Calculated properties

| Crystal | System | Method | Remark | Average defect-induced change in the initial-state O 1s binding energy of the same atoms [eV] |
|---|---|---|---|---|
| amorphous Ga-Zn oxide (Ga:Zn = 1:1) | 13 non-hydroxyl O atoms (those within 4 Å of the defect) at interstitial H (charge -1; as a hydroxyl; nearest metals Ga at 2.4 Å, Zn at 2.4 Å, Ga at 2.7 Å, Ga at 2.8 Å and Ga at 2.8 Å) | r²SCAN | not checked against measurements; a learned potential made the glass; metals trap two of the electrons, and in HSE06 such forms are almost never as stable as charge +1; includes a lasting rearrangement of the glass; without the cell's charged background, about 0.2 eV higher per unit of positive charge | -0.01 |
| a-InGaZnO₄ | 12 non-hydroxyl O atoms (those within 4 Å of the defect) at interstitial H (charge +1; as a hydroxyl; nearest metals Zn at 2.2 Å, Ga at 2.4 Å, In at 2.7 Å, Ga at 2.8 Å and In at 2.9 Å) | r²SCAN | not checked against measurements; a learned potential made the glass; without the cell's charged background, about 0.2 eV higher per unit of positive charge | 0.10 |